Computed values

transition-state theory on r2SCAN+rVV10 run on 2×1-reconstructed Si(001), otherwise Br-terminated, reaction Si2H6(g) → SiH3* + SiH3* (dissociative adsorption) at the two atoms of one dimer (bare Si and bare Si), 2.36 nm² cell (remark: this method missed its lab check on barriers) finished: log₁₀ of the rate of crossing the barrier from the gas, per free site, in s⁻¹, at p = 1 Torr and T = 400 °C = -0.2, log₁₀ of the rate of crossing the barrier from the gas, per free site, in s⁻¹, at p = 1 Torr and T = 600 °C = 0.1, log₁₀ of the rate of crossing the barrier from the gas, per free site, in s⁻¹, at p = 1 Torr and T = 800 °C = 0.4, log₁₀ of the rate of crossing the barrier from the gas, per free site, in s⁻¹, at p = 1 Torr and T = 1000 °C = 0.6, log10 k_ads→TS (k in s⁻¹) at 400 °C = 6.9, log10 k_ads→TS (k in s⁻¹) at 600 °C = 8.1